DFT results

Cu2PtFe(110) (P4mm), 3.8 Å thick film by DFT (PBEsol) → specific surface energy 2.13 J/m²
ordered Mg0.4Cd0.6Te(11-20) (R3m), 6.9 Å thick film by DFT (PBEsol) → specific surface energy 0.33 J/m²
CaSr6Ba2(100) (C2/m), 12.6 Å thick film by HSEsol (remark: doubtful: it includes the strain energy of another functional's geometry) → specific surface energy 0.43 J/m²
Ru5Zr4Y(110) (P4/mmm), 9.2 Å thick film by r2SCAN+rVV10 → specific surface energy 2.48 J/m²
RuTa2Si2(100) (C2/m), 8.6 Å thick film by r2SCAN-L (remark: doubtful: it includes the strain energy of another functional's geometry) → specific surface energy 2.12 J/m²
Co2MoSi3 (R3m), (11-20) surface, 5.7 Å film by MACE-MPA-0 (machine-learned potential) → specific surface energy 1.85 J/m²
InV2(110) (I4/mmm), 11.2 Å thick film by optB88-vdW (remark: doubtful: it includes the strain energy of another functional's geometry) → specific surface energy 1.85 J/m²
Al2V2O7 (C2/c), (001) surface, 9.7 Å film by DFT (PBEsol) → specific surface energy 1.24 J/m²
ZnSr(001) (Pnma), 6.2 Å thick film by r2SCAN+D3(BJ)-ATM → specific surface energy 0.63 J/m²
B3N2As(100) (I-4m2), 4.2 Å thick film by PBEsol+D3(BJ) (remark: doubtful: it includes the strain energy of another functional's geometry) → specific surface energy 1.50 J/m²
InAl2P2As (Cm), (010) surface, 6.0 Å film by hybrid DFT (HSE06) → specific surface energy 0.87 J/m²
CrMoTa2N4(11-20) (P-6m2), 7.1 Å thick film by r2SCAN+rVV10 → specific surface energy 2.94 J/m²